First-principles data

bilayer of GaSe-type In2SSe (S-In-In-Se from the bottom) sliding from AbbA BccB to AbbA CaaC stacking, stacking listed bottom to top, anions in uppercase / rev-vdW-DF2 (remark: not checked against measurements) / lattice const. (fixed to the 1L value): 3.957 Å / change in the electrostatic potential step (top vacuum minus bottom vacuum): -7.6 mV / switchable 2D sheet polarization (half the size of the change in dipole per area normal to the plane): 0.033 pC/m